1. Li4Ga4S4Te3Se (P1): B3LYP+SOC (remark: doubtful: it includes the strain energy of another functional's geometry) energy of mixing from LiGaSTe and LiGaSSe in the Cc structure 5.415 meV/atom